DFT results

Compound, Space group, Case, Theory, Average volume per atom [Å^3/atom]
hexagonal S1 Zr2, P6_3/mmc, -, r2SCAN, 20.4
tetragonal Al1 Ca1 Ir2 Nb1, I-4m2, -, vdW-DF-C09, 19.1
rhombohedral As1 Ga5 N2 P2, R3m, -, PBEsol, 16.9
orthorhombic Bi1 Ga1 O3, Pcca, -0.75% biaxial strain in the (010) plane, PET-OMAD-S (machine-learned potential), 13.7
tetragonal Hf3 Nb5 Ru4, I4/mmm, +1% uniaxial strain along [001], HSE06, 17.3
monoclinic Cd1 Hg4 S2 Se1 Te2, Cm, -, HSE06, 30.1
orthorhombic As2 Ca1 Mg1 Sr1, Cmc2_1, -, HISS, 26.7
orthorhombic Ga1 In1 N3 Sc1, Imm2, -, PBEsol, 11.1